First-principles data

crystal; space group; case; method; remark; result
Cl2CsNa; P4/nmm, no. 129; -; DFT-PBEsol; doubtful; orientationally averaged effective hole mass (harmonic average) 1.668 m0
MoIr5; Cmmm; at 16 GPa; DFT-HSE06; -; calculated energy gap 0.0 eV
MgZnTh2N4; Pmm2; -; PET-OMat-S+D3(BJ) (machine-learned potential); -; "polycrystalline shear wave velocity 2.471 km/s; θD from elastic constants 329.7 K"
ScGaAl2N4; P3m1; -1% uniaxial strain along [0001]; DFT-r2SCAN; -; "lattice parameter along the a axis 3.225 Å; unit cell dimension c 10.30 Å; crystal density 4.022 g/cm3; average nearest-neighbour interatomic distance 1.925 Å; shortest Sc nearest-neighbour distance 2.008 Å; distance from Sc to its farthest first-shell neighbor 2.149 Å"
AlMgY; Imma, no. 74; -; DFT-PBEsol; -; calculated energy gap 0.0 eV
Ge3O4Zn; Pmm2, no. 25; -; DFT-HSE06; -; "calculated Eg^dir 2.694 eV; orientationally averaged effective hole mass (harmonic average) 0.615 m0"
Hg2PbS6Sn3; P-31m, no. 162; -; DFT-PBEsol; -; compression modulus 45 GPa
HgZn3S2Se2; P3m1; -; LAK; -; volume per atom 24 Å³/atom